beta-Ga2O3 [C2/m], Sr at the Ga position, 1×10²⁰ defects per cm³ on octahedral gallium sites, each of charge -1, ignoring scattering by free electrons and holes, mean over crystal directions by r2SCAN + T-matrix and Boltzmann transport (remark: this method missed its lab check on dopants that give free carriers) -> lattice thermal conductivity at 300 K with defect scattering from the mass difference only 18.6 W/(m K)
ZnInGaO4 [R3m], Mn on Ga's site, ordered model, neutral, 4 unpaired electrons, 1e20 defects/cm³, averaged over directions by HSE06 (partly with r2SCAN force constants) + T-matrix and Boltzmann transport (remark: the same calculation in r2SCAN missed its lab check; leaves out scattering by the defect's spin or reorientation; the real, disordered material conducts heat much less well) -> lattice thermal conductivity at 300 K with defect scattering from the mass difference only 24.5 W/(m K), lattice thermal conductivity κL at 300 K including only the force-constant perturbation of the defect 23.8 W/(m K)
beta-Si3N4 [P63/m], interstitial C, defect charge -2, concentration 1e20 cm⁻³, carrier-phonon scattering not included by r2SCAN + T-matrix and Boltzmann transport (remark: this method missed its lab check on dopants that give free carriers; the defect's scattering is probably a little low; this method makes the pure crystal's conductivity far too high) -> κ_lat perpendicular to c at 300 K 63.4 W/(m K), κph(300 K) along c 118 W/(m K)